a-In–Ga–Zn–O with cation ratio In:Ga:Zn = 3:1:2, O atom (bonded to 1 In and 2 Ga; 3.65 Å from the defect) at an O vacancy (charge 0; the missing O was bonded to 1 In and 2 Zn; nearest metals Zn at 1.7 Å, Zn at 1.8 Å, In at 1.8 Å, In at 3.2 Å and Ga at 3.5 Å); r2SCAN (remark: such values missed their lab check; a learned potential made the glass); C_Q (e²qQ/h) of ¹⁷O 4.59 MHz; quadrupole asymmetry parameter η 0.56